DFT results

We ran r2SCAN+rVV10 on a shorted metal-ferroelectric-metal structure of Pca2_1 ZrO2(111) with Ru(0001) as top and bottom electrodes (6 cation planes thick, hcp Ru strained to fit the film, abrupt single-domain model, polarization counted from cubic fluorite, polarized from bottom to top, with one O vacancy just under cation plane 2 from the bottom (by its place in the cubic fluorite), on a site that is threefold in the bulk, one per 46 Å², neutral cell, planes counted from the interface that the polarization points away from) (remark: not checked against measurements; the defect may be spread over several sites) and found that its mean cation Bader charge in cation plane 1 is 2.51 e, its mean cation Bader charge in cation plane 2 is 2.67 e, its mean cation Bader charge in cation plane 3 is 2.68 e, its mean cation Bader charge in cation plane 4 is 2.68 e, its mean cation Bader charge in cation plane 5 is 2.68 e and its mean cation Bader charge in cation plane 6 is 2.52 e. We ran r2SCAN+rVV10 on a ZrN(001)/Pca2_1-Hf0.5Zr0.5O2(001)/ZrN(001) capacitor under short-circuit boundary conditions (8 cation monolayers, ordered alloy, rock-salt ZrN coherently strained to the film, ideal abrupt single-domain model, polarization with respect to cubic fluorite (Fm-3m), planes numbered starting at the interface P points away from) (remark: not checked against measurements) and found that its mean cation Bader charge in cation plane 1 is 2.61 e, its mean cation Bader charge in cation plane 2 is 2.66 e, its mean cation Bader charge in cation plane 3 is 2.67 e, its mean cation Bader charge in cation plane 4 is 2.67 e, its mean cation Bader charge in cation plane 5 is 2.67 e and its mean cation Bader charge in cation plane 6 is 2.67 e. We ran r2SCAN+rVV10 on ferroelectric t-KNbO3(001) (P4mm) between (001)-oriented rhodium plates with no voltage across them (thickness 16 cation planes, NbO2 at the lower interface and KO at the upper, fcc Rh at the film's in-plane lattice constant, abrupt interfaces, one domain, P↑ pointing at the top interface, planes counted from the bottom, the interface P points away from) (remark: not checked against measurements) and found that its mean cation Bader charge in cation plane 1 is 2.57 e, its mean cation Bader charge in cation plane 2 is 0.84 e, its mean cation Bader charge in cation plane 3 is 2.84 e, its mean cation Bader charge in cation plane 4 is 0.83 e, its mean cation Bader charge in cation plane 5 is 2.85 e and its mean cation Bader charge in cation plane 6 is 0.83 e. We ran r2SCAN+rVV10 on a shorted capacitor of monoclinic (P21/c) Hf0.5Zr0.5O2 (001) between RuAl(110) electrodes (8 cation planes thick, ordered alloy, clamped to the polar phase's lattice, twofold axis a along the polar phase's long axis, CsCl-type RuAl strained to fit the film, abrupt single-domain model, planes counted from an interface, mean of both sides) (remark: not checked against measurements) and found that its mean cation Bader charge in cation plane 1 is 2.45 e, its mean cation Bader charge in cation plane 2 is 2.66 e, its mean cation Bader charge in cation plane 3 is 2.66 e and its mean cation Bader charge in cation plane 4 is 2.66 e.